{"compound": "TiSi2C3", "space_group": "P3m1, #156", "system": "-3% isotropic strain within the (0001) plane", "method": "PBE", "calculated smallest valence-to-conduction band gap at the same k-point [eV]": 1.032}
{"compound": "BaSrMn2O6 (barium strontium manganese oxide)", "space_group": "P-6m2, #187", "system": "↑↓↑↓ spin stacking of (0001) planes", "method": "PBE", "calculated smallest valence-to-conduction band gap at the same k-point [eV]": 1.952}
{"compound": "SrLaZnNbO6", "space_group": "F-43m", "method": "r²SCAN", "calculated smallest valence-to-conduction band gap at the same k-point [eV]": 3.206}
{"compound": "ScAl3B2N6", "space_group": "P3m1", "method": "HSE06", "calculated smallest valence-to-conduction band gap at the same k-point [eV]": 4.398}
{"compound": "Ge3Si13", "space_group": "Cm, #8", "system": "+1.6% isotropic strain within the (001) plane", "method": "GFN1-xTB (tight binding)", "calculated smallest valence-to-conduction band gap at the same k-point [eV]": 0.643}
{"compound": "Cd3Br4Cl2", "space_group": "P-1", "system": "-3.6% biaxial strain in the (100) plane, other dimensions held", "method": "r2SCAN+D3(BJ)", "calculated smallest valence-to-conduction band gap at the same k-point [eV]": 3.838}
{"compound": "Bi2Se3 (bismuth selenide)", "space_group": "C2/c, #15", "method": "revPBE+D3(BJ)", "calculated smallest valence-to-conduction band gap at the same k-point [eV]": 0.730, "experiment": "Bi2Se3 (tetradymite, R-3m): band gap 0.27 eV (298 K)"}
{"compound": "GeSi7", "space_group": "P3m1", "method": "GFN1-xTB (tight binding)", "calculated smallest valence-to-conduction band gap at the same k-point [eV]": 0.948}
{"compound": "In2GaP3 (indium gallium phosphide)", "space_group": "P3m1, #156", "system": "+1% isotropic strain within the (0001) plane", "method": "r²SCAN", "calculated smallest valence-to-conduction band gap at the same k-point [eV]": 0.741}
{"compound": "geikielite (MgTiO3)", "method": "AM05", "calculated smallest valence-to-conduction band gap at the same k-point [eV]": 3.527, "experiment": "band gap 3.7 eV (geikielite)"}
{"compound": "Cd2PbSSe2", "space_group": "I-4m2", "system": "on the lattice of Cd2HgSSe2", "method": "PBE0", "calculated smallest valence-to-conduction band gap at the same k-point [eV]": 2.373}
{"compound": "ZrHfO4 (zirconium hafnium oxide)", "space_group": "P-4m2, #115", "system": "-1% isotropic strain within the (001) plane", "method": "HSE06@PBE", "calculated smallest valence-to-conduction band gap at the same k-point [eV]": 6.428}
{"compound": "MgBe2As2 (magnesium beryllium arsenide)", "space_group": "P-3m1, #164", "method": "SCAN", "calculated smallest valence-to-conduction band gap at the same k-point [eV]": 2.819}
{"compound": "1T-HfS2", "system": "-3% isotropic strain within the (0001) plane", "method": "PBE+D3(BJ)", "calculated smallest valence-to-conduction band gap at the same k-point [eV]": 1.523}
{"compound": "ScSbTe3", "system": "ultrathin sheet", "method": "PBEsol", "calculated smallest valence-to-conduction band gap at the same k-point [eV]": 1.031}
{"compound": "cubic BaZrO3", "space_group": "Pm-3m", "system": "on the lattice of PbZrO3", "method": "TASK", "calculated smallest valence-to-conduction band gap at the same k-point [eV]": 4.655, "experiment": "unstrained BaZrO3 (cubic perovskite, Pm-3m): smallest direct gap 5.3 eV (Gamma-Gamma)"}